{"compound": "Zr₂CSn MAX phase", "space_group": "P6₃/mmc, #194", "method": "SevenNet-0 (machine-learned potential)", "minimum optical phonon frequency ω_min at the Γ point (imaginary modes negative) [cm⁻¹]": 49.11}
{"compound": "Ta₃Cr", "space_group": "P4/mmm, #123", "method": "optPBE-vdW", "minimum optical phonon frequency ω_min at the Γ point (imaginary modes negative) [cm⁻¹]": 88.90}